Computed values

* NiRuSe4 (P2_1/c): r²SCAN mean Bader basin volume (Ni) 11.6 Å³, mean Bader basin volume (Ru) 15.4 Å³, mean Bader basin volume (Se) 20.3 Å³
* HfTaMo14 (Cmmm): r²SCAN states at Fermi level with spin-orbit coupling 0.49 per eV per atom
* Ba2MnTaO6 (C2/c): HSE06 sizes of the largest moments within atomic spheres (Mn) 3.38 μB
* KNaTiO3 (C2/c): r²SCAN hole mass (at 6° from the normal to the ab plane) 1.7 m_e, hole mass (at 6° from a) 2.2 m_e, hole mass (along b) 47 m_e